crystal & case & theory & remark & result \\
\hline
isolated system of one neutral magnesium atom and one neutral arsenic atom & lowest electronic state found, head-on collision, by centre-of-mass energy & scalar-relativistic PBE0 & not checked against measurements & distance of closest approach at 1 eV 1.959 Å; distance of closest approach at 3 eV 1.791 Å; distance of closest approach at 10 eV 1.522 Å; distance of closest approach at 30 eV 1.205 Å; distance of closest approach at 100 eV 0.903 Å; distance of closest approach at 300 eV 0.684 Å \\
gaseous NiBr2 & name: nickel dibromide & ωB97M-V//ωB97X-D3(BJ) & - & spin degeneracy of the electronic ground state 3 \\